Computed values

Formula	Space group	Case	Theory	Remark	Result	measured
ordered WS1.25Se0.75	P1, #1	-	LAK	doubtful: it includes the strain energy of another functional's geometry	E_f -0.71 eV per atom	-
Hf2Au	I4/mmm	-	MACE-MPA-0 (machine-learned potential)	-	lowest Γ-point phonon frequency excluding acoustic modes (imaginary reported as negative) 78.43 cm⁻¹	-
BaPbZr2O6	P4/mmm, #123	+0.5% (001) biaxial strain	LAK	doubtful	reciprocal of the direction-averaged inverse hole effective mass 1.593 m_e	-
fluorite MgF2	Fm-3m, #225	-	BLYP	-	bulk elastic modulus 115 GPa	MgF2 (rutile, P42/mnm): bulk modulus 100.93 GPa (polycrystal, 298 K, adiabatic, ultrasonic pulse)